Formula  System  Theory  Remark  Transition level above valence band of amorphous Si3N4 (0/-1) [eV]
V_N near the interface of SiO2 and Si3N4, with SiO2 on top  at a depth of 0.7 Å in amorphous Si3N4 from interface 1  r2SCAN  one site in one model; a metastable level in HSE06; the same calculation in HSE06 missed its lab check  2.20